First-principles data

r2SCAN+rVV10 gives PbSnO4 [P2/c] a magnetization M of 0.0 Bohr magnetons per atom. r2SCAN+rVV10 predicts that Ca₂AlF₇ [C2/m] has a magnetization M of 0.0 Bohr magnetons per atom. r2SCAN+rVV10 predicts that LiAg₂I₃ [Imm2] has a magnetization M of 0.0 Bohr magnetons per atom. r2SCAN+rVV10 gives RaNi2Si2 [Cmcm] a magnetization M of 0.0 Bohr magnetons per atom. r2SCAN gives Ba₂HfZrO₆ [Fm3̄m] a magnetization M of 0.0 Bohr magnetons per atom. r2SCAN predicts that RhSn [Pnma] has a magnetization M of 0.0 Bohr magnetons per atom. r2SCAN predicts that MgAl4As4 [P-3m1] has a magnetization M of 0.0 Bohr magnetons per atom. r2SCAN+rVV10 predicts that BaCoN [Cmcm] has a magnetization M of 0.0 Bohr magnetons per atom. r2SCAN gives La3CuO5 [Pm] a magnetization M of 0.0 Bohr magnetons per atom. r2SCAN gives Sc5Si6 [Cmmm] a magnetization M of 0.0 Bohr magnetons per atom. r2SCAN predicts that Tb₂NiIr [Pmc2₁] (remark: 4f moments left out) has a magnetization M of 0.0 Bohr magnetons per atom. r2SCAN predicts that CaPtH₆ [R3̄m] has a magnetization M of 0.0 Bohr magnetons per atom. r2SCAN predicts that LaPt2Ge [Cmcm] has a magnetization M of 0.0 Bohr magnetons per atom. r2SCAN gives TmCuGa₃ [I4mm] (remark: 4f moments left out) a magnetization M of 0.0 Bohr magnetons per atom. r2SCAN predicts that NiPtAl2 [Fm-3m] has a magnetization M of 0.0 Bohr magnetons per atom. PBE predicts that ThUGaAl₃ [R3m] has a magnetization M of 0.0 Bohr magnetons per atom.